## gas-phase dissociative ionization e⁻ + HNEt2 → NEt2⁺ (rearranged) + H + 2 e⁻, parent molecule: diethylamine
r2SCAN-D4//ωB97X-D3(BJ) results
Eth (thermochemical, 0 K): 8.96 eV